Simulation summary

[HISS] hexagonal CuInBi in P6_3mc, No. 186: calculated energy gap = 0.0 eV
[HSE] tetragonal ordered Hg0.5Zn0.5O in I-42d, No. 122: calculated energy gap = 0.3 eV
[DFT-LDA] hexagonal vanadium digermanide in P6_222, No. 180, fixed TiGe2 cell: calculated energy gap = 0.0 eV
[rSCAN] orthorhombic Al3BP3Sb in Amm2, No. 38: calculated energy gap = 1.0 eV